{"compound": "GeSi3O8", "space_group": "Pmmm", "system": "(001) plane strained biaxially by +0.8%", "method": "PET-OMAD-S+D3(BJ) (machine-learned potential)", "cell volume per atom [Å³/atom]": 8}